First-principles data

Ca₄CoO₅ (space group R3̄m) | r2SCAN+U+rVV10 | mass density: 3.90 g cm⁻³ | energy above the convex hull of competing phases: 33 meV per atom